{"formula": "NbCrN", "sg": "P4/nmm, #129", "case": "Bi_Nb defect, 25% Bi-doped", "xc": "DFT (r2SCAN)", "length of lattice vector a [Å]": 3.068, "c-axis length [Å]": 7.571, "mean dopant–neighbour distance over the 5 closest atoms [Å]": 2.371, "lattice volume change on a per-atom basis [%]": 7.149}
{"formula": "(001)-oriented orthorhombic cobalt ditelluride surface", "case": "5.9 Å slab", "xc": "DFT-PBE", "maximum local spin moment [μB]": 0.750}
{"formula": "Cu", "case": "(001) film, about 7 Å thick", "xc": "DFT-PBE", "electron work function [eV]": 4.6}
{"formula": "(100)-oriented ordered Mg0.6Zn0.4O surface", "sg": "C2/m, #12", "case": "4.3 Å slab", "xc": "MACE-MPA-0 (machine-learned potential)", "specific surface energy [J m⁻²]": 2.2}
{"formula": "HfTa3C4", "sg": "Pm-3m, #221", "case": "N_C defect (next to 6 Ta), substitution level 1/16", "xc": "PET-OMat-S (machine-learned potential)", "substitution energy E_sub [eV]": -0.9}
{"formula": "Co2Ag2Al3", "sg": "Cm, #8", "xc": "SevenNet-l3i5 (machine-learned potential)", "remark": "without LO-TO splitting", "maximum zone-center phonon frequency (no LO-TO splitting) [cm^-1]": 398}
{"formula": "(11-20)-oriented ordered AlP0.5As0.5 surface", "sg": "R3m, #160", "case": "17.7 Å slab", "xc": "PBE+D3", "E_vac − E_VBM [eV]": 5.4}
{"formula": "ordered In0.5Ga0.5Se0.75S0.25", "sg": "Fmm2, #42", "xc": "DFT-PBEsol", "length of lattice vector a [Å]": 6.223, "lattice parameter b [Å]": 11.05, "c-axis length [Å]": 11.16, "density [g/cm3]": 5.522, "mean nearest-neighbour (NN) spacing [Å]": 2.554, "mean bond length at the S site for 2-fold coordination [Å]": 2.299}
{"formula": "(11-20)-oriented zinc germanium dinitride surface", "sg": "R3m, #160", "case": "8.0 Å slab", "xc": "DFT-PBEsol", "electron affinity (EA) [eV]": 5.1}
{"formula": "rhombohedral Sb", "sg": "R-3m", "case": "(11-20) surface, 8.8 Å film", "xc": "DFT (LDA)", "electron work function [eV]": 4.6, "measured": "Sb (R-3m): work function 4.55 eV (polycrystal, preferred literature value)"}
{"formula": "BiScSe2Te", "sg": "R3m, #160", "xc": "hybrid DFT (HSE06)", "calculated minimum vertical band gap [eV]": 1.055}
{"formula": "ordered Ba0.5Sr0.5ZrO3", "sg": "Imm2, #44", "xc": "DFT (LDA)", "ΔE_f [eV atom⁻¹]": -3.8}
{"formula": "ordered LiCuSe0.5Te0.5", "sg": "P4mm, #99", "case": "Br_Te defect, substitution level 1/4", "xc": "WC", "calculated E_gap (HOMO-LUMO) [eV]": 0.000}
{"formula": "(100)-oriented ZrVP surface", "sg": "Pnma, #62", "case": "13.1 Å slab", "xc": "revPBE", "DOS within ~0.2 eV of E_F [states/eV per atom]": 0.633}
{"formula": "half-Heusler LiMgBi", "case": "V_Mg⁰ defect, supercell size: 24 atoms", "xc": "mBJ", "remark": "doubtful", "net magnetic moment of the simulation cell (spin only) [μB]": 0.216, "maximum local spin moment [μB]": 0.031}
{"formula": "AgCu5Sn2", "sg": "Amm2, #38", "xc": "RPBE", "DOS within ~0.4 eV of E_F [states/eV per atom]": 0.255}